Calculated properties

the reaction MoOCl* → MoO* + Cl* on Si-terminated hexagonal MoSi2(10-11)
functional: RPBE//rev-vdW-DF2
activation energy from the adsorbed reactant: 0.86 eV

reduced-density amorphous InGaZnO4 (ρ = 4.75 g cm⁻³), 24 In atoms, defect-free, quenched sample 1
functional: r2SCAN meta-GGA
remark: not checked against measurements; a learned potential made the glass
mean In 1s core-level binding-energy shift in the initial-state approximation for the 18 sites bonded to 5 O, with respect to the mean of all In sites: -0.01 eV
mean In 1s core-level binding-energy shift in the initial-state approximation for the 4 sites bonded to 6 O, with respect to the mean of all In sites: -0.10 eV

Ir(111)-(2×2)-O (θ = 1/4, fcc sites), surface Ir atom (bonded to 9 Ir, and to N of the adsorbate; 1.2 Å below the adsorbate-free surface's top heavy atom) beside intact adsorbed NH2, coverage 0.98 per nm²
functional: r2SCAN ΔSCF on r2SCAN+rVV10 geometries
Ir 4f7/2 core-electron binding energy (CEBE) from EF on a scale anchored to one measured line: 60.54 eV
Ir 4f7/2 relative binding energy (substrate line set to zero): -0.27 eV
Ir 4f7/2 BE shift from the substrate line (initial-state part only): -0.36 eV
final-state contribution to the Ir 4f7/2 core-level shift relative to the substrate peak: 0.09 eV

CHCHCH adsorbed on the Si-terminated NiSi2(111) surface
functional: optB88-vdW//rev-vdW-DF2
remark: the same calculation in rev-vdW-DF2 missed its lab check
formation energy relative to CH4(g) and H2(g): 3.26 eV